monoclinic Pd3CaSr2Si6 (#12) by vdW-DF3-opt2 (remark: doubtful: it relaxed to a cell whose proportions differ from the given one's by over 8%) => DOS near EF (about ±0.4 eV) 0.298 states/eV per atom
tetragonal TaBaO3 (#123) by hybrid DFT (HSE06) => DOS near EF (about ±0.4 eV) 0.204 states/eV per atom
TiRh2Al3 (P4/mmm) by HSEsol => DOS near EF (about ±0.4 eV) 0.314 states/eV per atom
SnGe (Cm) by DFT (LDA) => DOS near EF (about ±0.4 eV) 0.072 states/eV per atom
Ga2Al4N5P (P3m1), +2.25% biaxial strain in the (11-20) plane by DFT-PBEsol => DOS near EF (about ±0.4 eV) 0.085 states/eV per atom, total energy per atom referenced to zero strain 11.93 meV per atom, average in-plane stress (tensile positive) 6.826 GPa
Hf6Nb2MoIn3 (Cmmm) by hybrid DFT (HSE06) => DOS near EF (about ±0.4 eV) 0.567 states/eV per atom
orthorhombic Sn3Fe2Mn (#65) by AM05 => DOS near EF (about ±0.4 eV) 0.776 states/eV per atom, near-EF spin polarization -20.48 %, highest spin moment of any atom 2.588 μ_B
tetragonal Al3Ni4W2Ge3 (#139) by hybrid DFT (HSE06) => DOS near EF (about ±0.4 eV) 0.426 states/eV per atom
orthorhombic SnIn3Ag2 (#42) by r2SCAN-L => DOS near EF (about ±0.4 eV) 0.380 states/eV per atom
Hf2ZrTi6CN2 (Cm) by hybrid DFT (HSE06) => DOS near EF (about ±0.4 eV) 0.437 states/eV per atom, enthalpy of mixing ΔH_mix from the C2/m end members Zr3Ti6CN2 and Hf3Ti6CN2 0.979 meV per atom
AlSbO2 (C2/m) by HISS => DOS near EF (about ±0.4 eV) 0.118 states/eV per atom, frequency of the highest optical mode at Γ in the computed cell 665.1 cm-1
HfTa3Pd2Si4 (Cm) by hybrid DFT (HSE06) => DOS near EF (about ±0.4 eV) 0.248 states/eV per atom, enthalpy of mixing ΔH_mix from the Immm end members Hf2PdSi2 and Ta2PdSi2 -10.53 meV per atom
tetragonal InCuNb4 (#97) by SCAN => DOS near EF (about ±0.4 eV) 0.867 states/eV per atom
monoclinic Pt2Co (#12) by AM05 => DOS near EF (about ±0.4 eV) 1.182 states/eV per atom, near-EF spin polarization -35.38 %, highest spin moment of any atom 1.923 μ_B
trigonal NbTa4HfC6 (#156) by rMS-RPBEl => DOS near EF (about ±0.4 eV) 0.294 states/eV per atom
tetragonal Co2CaSi2 (#139) by DFT (LDA) => DOS near EF (about ±0.4 eV) 0.491 states/eV per atom